amorphous Si60Al27B13 oxide; r²SCAN+rVV10 (remark: a learned potential made the glass); Cahill-Pohl minimum thermal conductivity at 300 K 1.1 W/(m K); Cahill-Pohl minimum thermal conductivity at high temperature 1.3 W/(m K); longitudinal speed of sound 6.06 km/s; transverse speed of sound 3.49 km/s
amorphous Ge18S58Se24; r²SCAN+rVV10 (remark: a learned potential made the glass; its conductivities tend to be high); Cahill-Pohl minimum thermal conductivity at 300 K 0.28 W/(m K); Cahill-Pohl minimum thermal conductivity at high temperature 0.29 W/(m K); longitudinal speed of sound 2.30 km/s; transverse speed of sound 1.23 km/s
amorphous 78SnO2-22SiO2 (mol%); r²SCAN+rVV10 (remark: a learned potential made the glass); Cahill-Pohl minimum thermal conductivity at 300 K 0.95 W/(m K); Cahill-Pohl minimum thermal conductivity at high temperature 1.1 W/(m K); longitudinal speed of sound 5.12 km/s; transverse speed of sound 2.73 km/s
amorphous 69.3HfO2-25.5Al2O3-5.2Nb2O5 (mol%); r²SCAN+rVV10 (remark: a learned potential made the glass); Cahill-Pohl minimum thermal conductivity at 300 K 1.0 W/(m K); Cahill-Pohl minimum thermal conductivity at high temperature 1.2 W/(m K); longitudinal speed of sound 5.21 km/s; transverse speed of sound 2.80 km/s
amorphous Si53Y30La17 oxide; r²SCAN+rVV10 (remark: a learned potential made the glass); Cahill-Pohl minimum thermal conductivity at 300 K 0.93 W/(m K); Cahill-Pohl minimum thermal conductivity at high temperature 1.0 W/(m K); longitudinal speed of sound 5.25 km/s; transverse speed of sound 2.76 km/s
a-Hf0.57Al0.43O0.714N0.714; r²SCAN+rVV10 (remark: a learned potential made the glass); Cahill-Pohl minimum thermal conductivity at 300 K 1.0 W/(m K); Cahill-Pohl minimum thermal conductivity at high temperature 1.2 W/(m K); longitudinal speed of sound 5.38 km/s; transverse speed of sound 2.88 km/s
a-Si23B58N19 (mass density 2.611 g cm⁻³); r²SCAN+rVV10 (remark: a learned potential made the glass); Cahill-Pohl minimum thermal conductivity at 300 K 1.7 W/(m K); Cahill-Pohl minimum thermal conductivity at high temperature 2.8 W/(m K); longitudinal speed of sound 10.6 km/s; transverse speed of sound 6.30 km/s
amorphous 62.6Ta2O5-37.4SiO2 (mol%); r²SCAN+rVV10 (remark: a learned potential made the glass); Cahill-Pohl minimum thermal conductivity at 300 K 0.76 W/(m K); Cahill-Pohl minimum thermal conductivity at high temperature 0.82 W/(m K); longitudinal speed of sound 4.02 km/s; transverse speed of sound 2.29 km/s